We ran r2SCAN+rVV10 on a neutral In atom on Si's site in clean Si(001)-2×1, strained by −3.0% in its plane (2.22 nm² cell) and found that its mean In–host bond length in the ninth atomic layer is 2.50 Å.